Simulation summary

| Compound | Symmetry | Case | Functional | Remark | Volume change per W atom (from the pure host) [Å³] |
|---|---|---|---|---|---|
| molybdenum | Im-3m, #229 | ordered alloy with W on 1 of 16 Mo sites, neutral Mo15W supercell, space group Pm-3m | r2SCAN | good to about 1 Å³ | 0.2 |